We ran one-shot HSE06 on r²SCAN+rVV10 orbitals and geometries on an isolated slab with 6 metal-atom layers built from bulk ferroelectric Pca21 HfO<sub>2</sub> in the (010) orientation (polarization along c, NH substituted for O on both surfaces, 2 per surface per 26 Å² cell) (remark: not checked against measurements; sensitive to the arrangement of H) and found that its ΔIP vs. bare film (bulk VBM reference, mean of both surfaces) is -1.88 eV.